crystal	space group	system	theory	remark	result
TlVH	Pmm2	-	r2SCAN	-	largest atomic moment 1.50 μB; magnetisation 0.00 T; size of the spin polarisation at Fermi level 2 %
Sc2Zn2Ba3P2O5	I4/mmm	-	r2SCAN	-	density 5.30 g/cm³; cohesive energy 5.27 eV/atom
AlAg2F6	Pnnn	-	r2SCAN	the magnetic order is undecided	largest atomic moment 0.58 μB; magnetisation 0.10 T; lead of parallel spins over the best other order 1.2 meV per magnetic atom
Ru2ZnO4	P4_12_12	-	r2SCAN	-	largest atomic moment 0.70 μB; magnetisation 0.30 T; size of the spin polarisation at Fermi level 100 %; lead of parallel spins over the best other order 11.5 meV per magnetic atom
RhCo3La4Ge4	P-42m	double counting: fixed, kelvin: 600	PBEsol+DMFT at 600 K with a fixed double counting, paramagnetic	-	paramagnet's gap by DMFT 0.0 eV; mass enhancement by DMFT 2.00; electronic heat capacity coefficient γ by DMFT, per formula unit 52.4 mJ/(mol K²); paramagnet's largest lasting local moment along one axis by DMFT 0.60 μB; largest instantaneous local moment along one axis by DMFT 1.53 μB
K2Cd4MnO16ClH8	P-1	-	r2SCAN	-	formation energy -1.1 eV per atom
CmPS3	P2_1/c	-	r2SCAN+rVV10	the magnetic order is undecided	largest atomic moment 6.75 μB; magnetisation 0.78 T; lead of parallel spins over the best other order 0.0 meV per magnetic atom
BiMoNb5Sb	Pmm2	(121) facet	r2SCAN	-	surface energy 2.0 J/m²
Cu2TaSrAs3	Pnna	-	r2SCAN	-	formation energy -0.6 eV per atom
Ti3Ta2Fe10Sn5	I4/mmm	-	r2SCAN	-	volume 15 Å³ per atom
FeCsO2	I-42d	-	r2SCAN	-	formation energy -1.8 eV per atom
Al3Ni8Ti5	Pm-3m	-	r2SCAN	-	formation energy -0.5 eV per atom